{"compound": "amorphous InGaZnO4", "system": "In atom (bonded to 5 O; to 6 O without the defect; 2.33 Å from the defect) at an O vacancy (charge +2; the missing O was bonded to 2 In and 1 Zn; nearest metals Zn at 2.0 Å, In at 2.1 Å, In at 2.3 Å, Zn at 2.7 Å and Zn at 3.1 Å)", "method": "LAK on r2SCAN geometries", "remark": "such values missed their lab check, which had only other elements; a learned potential made the glass", "quadrupole coupling C_Q of ¹¹⁵In [MHz]": -259}
{"compound": "non-crystalline In–Ga–Zn oxide with [In]:[Ga]:[Zn] = 5:1:6", "system": "In atom (bonded to 6 O; 2.61 Å from the defect) at interstitial H (charge -1; as a hydroxyl; nearest metals Zn at 2.4 Å, In at 2.6 Å, In at 2.8 Å, In at 2.9 Å and In at 3.1 Å)", "method": "LAK on r2SCAN geometries", "remark": "such values missed their lab check, which had only other elements; a learned potential made the glass; metals trap two of the electrons, and in HSE06 such forms are almost never as stable as charge +1; includes a lasting rearrangement of the glass", "quadrupole coupling C_Q of ¹¹⁵In [MHz]": -256}
{"compound": "non-crystalline In–Ga–Zn oxide with [In]:[Ga]:[Zn] = 2:3:1", "system": "In atom (bonded to 5 O; 3.47 Å from the defect) at an O vacancy holding one H (charge -1; as H on metal; the missing O was bonded to 2 In and 1 Ga; nearest metals Ga at 1.8 Å, In at 2.2 Å, In at 2.2 Å, Ga at 3.4 Å and In at 3.5 Å)", "method": "HSE06 on r2SCAN geometries", "remark": "such values missed their lab check, which had only other elements; a learned potential made the glass; it may ionize in a larger cell; metals trap two of the electrons, and in HSE06 such forms are almost never as stable as charge +1; includes a lasting rearrangement of the glass", "quadrupole coupling C_Q of ¹¹⁵In [MHz]": -273}
{"compound": "amorphous oxide of In and Ga in the atomic ratio 1:1", "system": "In atom (bonded to 4 O; to 5 O without the defect; 2.15 Å from the defect) at an O vacancy holding one H (charge +1; as H on metal; the missing O was bonded to 2 In and 2 Ga; nearest metals In at 2.2 Å, Ga at 2.4 Å, Ga at 2.4 Å, In at 2.8 Å and Ga at 3.4 Å)", "method": "LAK on r2SCAN geometries", "remark": "such values missed their lab check, which had only other elements; a learned potential made the glass", "quadrupole coupling C_Q of ¹¹⁵In [MHz]": -137}
{"compound": "non-crystalline In–Ga–Zn oxide with [In]:[Ga]:[Zn] = 4:2:3", "system": "In atom (bonded to 6 O; 2.81 Å from the defect) at interstitial H (charge -1; as a hydroxyl; nearest metals Zn at 2.3 Å, Zn at 2.5 Å, Zn at 2.7 Å, In at 2.7 Å and In at 2.8 Å)", "method": "DFT (r2SCAN)", "remark": "such values missed their lab check, which had only other elements; a learned potential made the glass; it may ionize in a larger cell; metals trap two of the electrons, and in HSE06 such forms are almost never as stable as charge +1", "quadrupole coupling C_Q of ¹¹⁵In [MHz]": 188, "field-gradient asymmetry η": 0.53}
{"compound": "non-crystalline In–Ga–Zn oxide with [In]:[Ga]:[Zn] = 3:2:1", "system": "In atom (bonded to 6 O; 3.59 Å from the defect) at an O vacancy holding one H (charge +1; as H on metal; the missing O was bonded to 2 In and 2 Ga; nearest metals In at 2.0 Å, Ga at 2.3 Å, In at 2.3 Å, Ga at 2.4 Å and In at 2.9 Å)", "method": "DFT (r2SCAN)", "remark": "such values missed their lab check, which had only other elements; a learned potential made the glass", "quadrupole coupling C_Q of ¹¹⁵In [MHz]": 251, "field-gradient asymmetry η": 0.53}
{"compound": "non-crystalline In–Ga–Zn oxide with [In]:[Ga]:[Zn] = 10:1:1", "system": "In atom (bonded to 6 O; 2.75 Å from the defect) at interstitial H (charge +1; as a hydroxyl; nearest metals In at 2.5 Å, In at 2.7 Å, Ga at 2.7 Å, In at 2.8 Å and In at 2.9 Å)", "method": "HSE06 on r2SCAN geometries", "remark": "such values missed their lab check, which had only other elements; a learned potential made the glass; includes a lasting rearrangement of the glass", "quadrupole coupling C_Q of ¹¹⁵In [MHz]": 194}
{"compound": "amorphous In-Ga oxide (In:Ga = 3:1)", "system": "In atom (with a share of the trapped electrons; neighbours O at 2.12, 2.13, 2.27, 2.48 and 2.52 Å; nearest metal In at 2.98 Å; 3.8 Å from the defect) at interstitial H (charge -1; as a hydroxyl; nearest metals In at 2.6 Å, In at 2.8 Å, In at 2.8 Å, In at 2.9 Å and Ga at 3.0 Å)", "method": "DFT (r2SCAN)", "remark": "such values missed their lab check, which had only other elements; a learned potential made the glass; the structure isn't a minimum in HSE06; it may ionize in a larger cell; metals trap two of the electrons, and in HSE06 such forms are almost never as stable as charge +1; includes a lasting rearrangement of the glass; the sign means little, as η is near 1", "quadrupole coupling C_Q of ¹¹⁵In [MHz]": 224, "field-gradient asymmetry η": 0.97}
{"compound": "non-crystalline In–Ga–Zn oxide with [In]:[Ga]:[Zn] = 1:2:1", "system": "In atom (bonded to 6 O; 3.21 Å from the defect) at interstitial H (charge -1; as H on metal; nearest metals In at 1.8 Å, In at 2.6 Å, In at 3.2 Å, In at 3.4 Å and Ga at 3.4 Å)", "method": "DFT (r2SCAN)", "remark": "such values missed their lab check, which had only other elements; a learned potential made the glass; usually not the lowest form at this charge; the sign means little, as η is near 1", "quadrupole coupling C_Q of ¹¹⁵In [MHz]": -185, "field-gradient asymmetry η": 1}
{"compound": "amorphous In-Zn oxide (In:Zn = 2:1)", "system": "In atom (bonded to 5 O; 2.66 Å from the defect) at an O vacancy holding two H (charge 0; as two H on metals; the missing O was bonded to 4 In; nearest metals In at 2.1 Å, In at 2.2 Å, In at 2.7 Å, In at 3.0 Å and In at 3.5 Å)", "method": "HSE06 on r2SCAN geometries", "remark": "such values missed their lab check, which had only other elements; a learned potential made the glass; the structure isn't a minimum in HSE06", "quadrupole coupling C_Q of ¹¹⁵In [MHz]": 257}
{"compound": "glassy In₂O₃", "system": "In atom (bonded to 5 O; 3.37 Å from the defect) at interstitial H (charge -1; as H on metal; nearest metals In at 1.8 Å, In at 2.2 Å, In at 2.8 Å, In at 3.4 Å and In at 3.5 Å)", "method": "HSE06 on r2SCAN geometries", "remark": "such values missed their lab check, which had only other elements; a learned potential made the glass; usually not the lowest form at this charge", "quadrupole coupling C_Q of ¹¹⁵In [MHz]": 345}
{"compound": "non-crystalline In–Ga–Zn oxide with [In]:[Ga]:[Zn] = 2:1:1", "system": "In atom (bonded to 4 O; 3.20 Å from the defect) at interstitial H (charge +1; as a hydroxyl; nearest metals Zn at 2.5 Å, In at 2.7 Å, In at 2.8 Å, In at 3.2 Å and In at 3.2 Å)", "method": "DFT (r2SCAN)", "remark": "such values missed their lab check, which had only other elements; a learned potential made the glass; the sign means little, as η is near 1", "quadrupole coupling C_Q of ¹¹⁵In [MHz]": 228, "field-gradient asymmetry η": 0.91}
{"compound": "amorphous In-Ga-Zn oxide (In:Ga:Zn = 4:1:1)", "system": "In atom (neighbours O at 2.16, 2.18, 2.32, 2.33 and 2.38 Å; H at 1.75 Å; nearest metal In at 3.20 Å; 1.75 Å from the defect) at interstitial H (charge -1; as H on metal; nearest metals In at 1.7 Å, In at 2.1 Å, In at 3.1 Å, Ga at 3.2 Å and Ga at 3.4 Å)", "method": "HSE06 on r2SCAN geometries", "remark": "such values missed their lab check, which had only other elements; a learned potential made the glass; usually not the lowest form at this charge", "quadrupole coupling C_Q of ¹¹⁵In [MHz]": -397, "field-gradient asymmetry η": 0.57}
{"compound": "amorphous In-Zn oxide (In:Zn = 1:3)", "system": "In atom (bonded to 5 O; 3.32 Å from the defect) at interstitial H (charge -1; as a hydroxyl; nearest metals Zn at 2.2 Å, Zn at 2.3 Å, Zn at 2.4 Å, Zn at 2.6 Å and In at 2.8 Å)", "method": "LAK on r2SCAN geometries", "remark": "such values missed their lab check, which had only other elements; a learned potential made the glass; it may ionize in a larger cell; metals trap two of the electrons, and in HSE06 such forms are almost never as stable as charge +1", "quadrupole coupling C_Q of ¹¹⁵In [MHz]": -99}
{"compound": "non-crystalline In–Ga–Zn oxide with [In]:[Ga]:[Zn] = 1:1:2", "system": "In atom (with a share of the trapped electrons; neighbours O at 2.10, 2.10, 2.19 and 2.21 Å; nearest metal In at 2.78 Å; 2.6 Å from the defect) at an O vacancy holding one H (charge -1; as H on metal; the missing O was bonded to 3 In and 1 Zn; nearest metals Zn at 1.9 Å, In at 2.2 Å, In at 2.6 Å, In at 3.1 Å and Zn at 3.7 Å)", "method": "HSE06 on r2SCAN geometries", "remark": "such values missed their lab check, which had only other elements; a learned potential made the glass; metals trap two of the electrons, and in HSE06 such forms are almost never as stable as charge +1; includes a lasting rearrangement of the glass", "quadrupole coupling C_Q of ¹¹⁵In [MHz]": 217, "field-gradient asymmetry η": 0.25}
{"compound": "non-crystalline In–Ga–Zn oxide with [In]:[Ga]:[Zn] = 3:1:1", "system": "In atom (bonded to 5 O; 3.63 Å from the defect) at an O vacancy holding two H (charge +2; as one H on metal and a hydroxyl; the missing O was bonded to 2 In and 2 Zn; nearest metals In at 2.0 Å, Zn at 2.2 Å, In at 2.4 Å, Zn at 2.7 Å and Zn at 3.1 Å)", "method": "HSE06 on r2SCAN geometries", "remark": "such values missed their lab check, which had only other elements; a learned potential made the glass", "quadrupole coupling C_Q of ¹¹⁵In [MHz]": -170}
{"compound": "amorphous oxide of In and Zn in the atomic ratio 5:1", "system": "In atom (bonded to 5 O at 2.09 to 2.26 Å), quenched sample no. 2, free of defects", "method": "DFT (r2SCAN)", "remark": "such values missed their lab check, which had only other elements; a learned potential made the glass", "quadrupole coupling C_Q of ¹¹⁵In [MHz]": 203, "field-gradient asymmetry η": 0.34}
{"compound": "amorphous In-Zn oxide (In:Zn = 1:2)", "system": "In atom (bonded to 6 O; 2.56 Å from the defect) at interstitial H (charge -1; as a hydroxyl; nearest metals In at 2.6 Å, Zn at 2.7 Å, In at 2.8 Å, Zn at 2.8 Å and Zn at 2.9 Å)", "method": "LAK on r2SCAN geometries", "remark": "such values missed their lab check, which had only other elements; a learned potential made the glass; metals trap two of the electrons, and in HSE06 such forms are almost never as stable as charge +1; includes a lasting rearrangement of the glass", "quadrupole coupling C_Q of ¹¹⁵In [MHz]": -141}
{"compound": "non-crystalline In–Ga–Zn oxide with [In]:[Ga]:[Zn] = 2:1:2", "system": "In atom (bonded to 5 O; 3.20 Å from the defect) at an O vacancy holding two H (charge +2; as one H on metal and a hydroxyl; the missing O was bonded to 1 In, 1 Ga and 2 Zn; nearest metals Zn at 1.8 Å, Zn at 2.0 Å, Ga at 2.2 Å, In at 2.9 Å and Zn at 3.3 Å)", "method": "LAK on r2SCAN geometries", "remark": "such values missed their lab check, which had only other elements; a learned potential made the glass", "quadrupole coupling C_Q of ¹¹⁵In [MHz]": 172}
{"compound": "non-crystalline In–Ga–Zn oxide with [In]:[Ga]:[Zn] = 2:2:1", "system": "In atom (bonded to 6 O; to 5 O without the defect; 2.41 Å from the defect) at interstitial H (charge +1; as a hydroxyl; nearest metals In at 2.4 Å, In at 2.6 Å, Ga at 2.7 Å, In at 3.1 Å and In at 3.3 Å)", "method": "LAK on r2SCAN geometries", "remark": "such values missed their lab check, which had only other elements; a learned potential made the glass; includes a lasting rearrangement of the glass", "quadrupole coupling C_Q of ¹¹⁵In [MHz]": -121}
{"compound": "amorphous In-Zn oxide (In:Zn = 1:1)", "system": "In atom (neighbours O at 2.03, 2.11, 2.15, 2.27, 2.44 and 2.52 Å; nearest metal Zn at 3.27 Å; 2.04 Å from the defect) at an O vacancy (charge +2; the missing O was bonded to 3 In and 2 Zn; nearest metals In at 2.0 Å, In at 2.4 Å, Zn at 2.5 Å, Zn at 2.7 Å and In at 2.7 Å)", "method": "DFT (r2SCAN)", "remark": "such values missed their lab check, which had only other elements; a learned potential made the glass", "quadrupole coupling C_Q of ¹¹⁵In [MHz]": -336, "field-gradient asymmetry η": 0.61}
{"compound": "amorphous In-Ga-Zn oxide (In:Ga:Zn = 5:1:3)", "system": "In atom (bonded to 6 O; 3.99 Å from the defect) at an O vacancy (charge +2; the missing O was bonded to 2 In, 1 Ga and 1 Zn; nearest metals In at 2.3 Å, In at 2.3 Å, Zn at 2.5 Å, Ga at 2.9 Å and In at 3.3 Å)", "method": "HSE06 on r2SCAN geometries", "remark": "such values missed their lab check, which had only other elements; a learned potential made the glass; the structure isn't a minimum in HSE06; includes a lasting rearrangement of the glass", "quadrupole coupling C_Q of ¹¹⁵In [MHz]": -97}
{"compound": "non-crystalline In–Ga–Zn oxide with [In]:[Ga]:[Zn] = 1:3:6", "system": "In atom (bonded to 4 O; to 5 O without the defect; 3.82 Å from the defect) at an O vacancy holding one H (charge -1; as H on metal; the missing O was bonded to 1 Ga and 2 Zn; nearest metals Ga at 1.5 Å, Zn at 1.7 Å, Zn at 1.8 Å, Zn at 2.7 Å and Ga at 3.3 Å)", "method": "DFT (r2SCAN)", "remark": "such values missed their lab check, which had only other elements; a learned potential made the glass; metals trap two of the electrons, and in HSE06 such forms are almost never as stable as charge +1", "quadrupole coupling C_Q of ¹¹⁵In [MHz]": -282, "field-gradient asymmetry η": 0.74}
{"compound": "amorphous In-Ga-Zn oxide (In:Ga:Zn = 1:4:1)", "system": "In atom (bonded to 6 O; 3.96 Å from the defect) at an O vacancy holding one H (charge +1; as H on metal; the missing O was bonded to 1 In and 2 Ga; nearest metals Ga at 1.7 Å, Ga at 1.9 Å, In at 2.2 Å, Ga at 3.4 Å and In at 3.4 Å)", "method": "LAK on r2SCAN geometries", "remark": "such values missed their lab check, which had only other elements; a learned potential made the glass", "quadrupole coupling C_Q of ¹¹⁵In [MHz]": -129}
{"compound": "amorphous oxide of In and Ga in the atomic ratio 2:1", "system": "In atom (bonded to 6 O; 3.89 Å from the defect) at an O vacancy holding one H (charge -1; as H on metal; the missing O was bonded to 2 In and 1 Ga; nearest metals In at 1.8 Å, In at 2.2 Å, Ga at 2.9 Å, Ga at 3.2 Å and Ga at 3.2 Å)", "method": "LAK on r2SCAN geometries", "remark": "such values missed their lab check, which had only other elements; a learned potential made the glass; it may ionize in a larger cell; metals trap two of the electrons, and in HSE06 such forms are almost never as stable as charge +1; the sign means little, as η is near 1", "quadrupole coupling C_Q of ¹¹⁵In [MHz]": 43}
{"compound": "non-crystalline In–Ga–Zn oxide with [In]:[Ga]:[Zn] = 2:1:3", "system": "In atom (bonded to 6 O; 3.89 Å from the defect) at an O vacancy holding two H (charge 0; as two H on metals; the missing O was bonded to 1 In, 1 Ga and 2 Zn; nearest metals Ga at 1.9 Å, Zn at 2.1 Å, Zn at 2.1 Å, In at 2.4 Å and Zn at 3.3 Å)", "method": "LAK on r2SCAN geometries", "remark": "such values missed their lab check, which had only other elements; a learned potential made the glass", "quadrupole coupling C_Q of ¹¹⁵In [MHz]": -268}